Simulation summary

Pd6Cs3Se8(001) surface in Amm2, No. 38, slab: large by RPBE (remark: relaxed again to a c axis 10% longer than its try's) → energy of adsorption of OH (GGA-RPBE) 1.10 eV, energy of adsorption of OOH (GGA-RPBE) 4.32 eV, RPBE adsorption energy difference (OH minus OOH) -3.21 eV